{"compound": "Mg3Rh2PtIn3", "space_group": "P-62m", "method": "PET-OMat-S (machine-learned potential)", "modulus of rigidity (Hill average) [GPa]": 33.91, "isotropic Young's modulus in the Voigt–Reuss–Hill (VRH) scheme [GPa]": 90.38, "elastic tensor component C11 [GPa]": 154.2, "elastic tensor component C12 [GPa]": 78.59, "elastic tensor component C13 [GPa]": 72.37, "elastic tensor component C33 [GPa]": 92.02}
{"compound": "SrRhGeSi2", "space_group": "I4mm", "method": "HSE06 hybrid DFT", "calculated band gap [eV]": 0.00}
{"compound": "MoSiGe", "space_group": "P3212", "system": "biaxially strained by +1.5% in the (0001) plane", "method": "HISS", "calculated band gap [eV]": 0.63}
{"compound": "FeMn4", "space_group": "I4/m", "system": "at 8 GPa", "method": "PET-OMat-S (machine-learned potential)", "frequency of the highest optical mode at Γ in the computed cell [cm^-1]": 286.4}
{"compound": "SnGeS4", "space_group": "P-42c", "method": "PET-OMat-S (machine-learned potential)", "min. optical phonon freq. at Γ (imag. as negative) [cm^-1]": 61.81}
{"compound": "Li2ReBr4Cl2", "space_group": "P-1", "method": "r²SCAN+rVV10", "remark": "not the ground state", "cell volume per atom [A^3/atom]": 24.2}
{"compound": "Cd2Zn2STeSe2", "space_group": "Amm2", "method": "PET-MAD-S 1.6 (machine-learned potential)", "E_form [eV per atom]": -0.74}
{"compound": "Sr2PtI", "space_group": "P21/m", "method": "WC", "remark": "doubtful: it includes the strain energy of another functional's geometry", "E_form [eV per atom]": -1.17}
{"compound": "Li2Ga2SeSTe2", "space_group": "P1", "method": "r2SCAN meta-GGA", "cell volume per atom [A^3/atom]": 25.6}
{"compound": "nickel monoboride (NiB)", "space_group": "P21/m", "method": "DFT (PBEsol)", "electronic DOS in a window of about ±0.4 eV centered on the Fermi energy [states/eV per atom]": 0.311, "frequency of the highest optical mode at Γ in the computed cell [cm^-1]": 789.2}
{"compound": "Pt4S2Se5Te", "space_group": "P3m1", "system": "biaxially strained by +0.5% in the (0001) plane", "method": "sX-LDA", "calculated band gap [eV]": 0.00}
{"compound": "Al2NP", "space_group": "Pmn21", "system": "biaxially strained by +3% in the (001) plane", "method": "TPSS", "strain-induced change in total energy [meV per atom]": 22.48, "half-trace of the in-plane stress tensor (compression negative) [GPa]": 7.783}
{"compound": "Ta3W2Nb", "space_group": "P4/mmm", "method": "PET-OMat-S (machine-learned potential)", "modulus of rigidity (Hill average) [GPa]": 47.82, "isotropic Young's modulus in the Voigt–Reuss–Hill (VRH) scheme [GPa]": 133.4, "elastic tensor component C11 [GPa]": 294.0, "elastic tensor component C12 [GPa]": 176.7, "elastic tensor component C13 [GPa]": 168.0, "elastic tensor component C33 [GPa]": 286.5}
{"compound": "Mg3Cd3Se5Te", "space_group": "P3m1", "system": "ε = -2.4% along [0001], all other strain components zero", "method": "r2SCAN meta-GGA", "remark": "without LO-TO splitting", "highest optical phonon frequency at Γ [cm^-1]": 318}
{"compound": "B1 lead monoselenide", "system": "-3.6% [111] uniaxial strain", "method": "HSE06 hybrid DFT", "calculated smallest valence-to-conduction band gap at the same k-point [eV]": 0.704, "strain-induced change in total energy [meV per atom]": 5.890, "uniaxial stress σ (positive in tension) [GPa]": -1.718, "experimental value": "unstrained PbSe (rocksalt, Fm-3m): smallest direct gap 0.29 eV (300 K, direct)"}
{"compound": "Ti6TaAlC4", "space_group": "P-6m2", "method": "HISS", "cell volume per atom [A^3/atom]": 12.5}
{"compound": "Hf4CuZnN2", "space_group": "P-6m2", "method": "r2SCAN meta-GGA", "crystal density [g/cc]": 11.88, "average distance from each atom to its closest neighbor [Å]": 2.389, "a-axis length [Å]": 3.207, "cell parameter along the c axis [Å]": 13.67, "average of the 12 shortest interatomic distances from the Cu site [Å]": 2.999}
{"compound": "V2MnRu2Ir", "space_group": "I4/mmm", "method": "PBEsol+DMFT", "remark": "not the ground state", "largest screened d-shell local moment in the paramagnetic phase [Bohr magnetons]": 3.685, "highest instantaneous on-site magnetic moment of the d electrons [Bohr magnetons]": 3.828}
{"compound": "antifluorite Mg2Ge", "space_group": "Fm-3m", "method": "HSE06 hybrid DFT", "calculated smallest valence-to-conduction band gap at the same k-point [eV]": 1.694, "experimental value": "smallest direct gap 1.6 eV (fluorite, Γ15 to Γ1 transition, from optical spectra)"}
{"compound": "MgHg2Zn2S5", "space_group": "Imm2", "method": "GW (G₀W₀@PBEsol)", "calculated band gap [eV]": 1.42}
{"compound": "InAl3N4", "space_group": "Pm", "system": "-1% biaxial strain in the (010) plane", "method": "HSE06 hybrid DFT", "calculated smallest valence-to-conduction band gap at the same k-point [eV]": 3.531}
{"compound": "Ba4PoTe3", "space_group": "Pm-3m", "system": "biaxially strained by +0.8% in the (001) plane", "method": "B3LYP", "calculated smallest valence-to-conduction band gap at the same k-point [eV]": 2.674}
{"compound": "Ba3Br5Cl", "space_group": "Amm2", "method": "HSE06+BSE", "BSE refractive index at 589 nm": 2.082}
{"compound": "SrMgPd2", "space_group": "R-3m", "method": "HSE06 hybrid DFT", "min. optical phonon freq. at Γ (imag. as negative) [cm^-1]": 80.78}